DFT results

ordered Al₀.₅Ga₀.₅P₀.₇₅As₀.₂₅ (Amm2, #38)
functional: PET-OMat-S (machine-learned potential)
energy of mixing from Ga4P3As and Al4P3As in the Amm2 structure: 1.343 meV/atom